DFT results

r2SCAN run on CdMg3S2Te2 (Pm), -0.75% biaxial strain in the (001) plane finished: longest Te–neighbour distance in the first coordination sphere = 2.802 Å, (001) out-of-plane strain = 0.555 %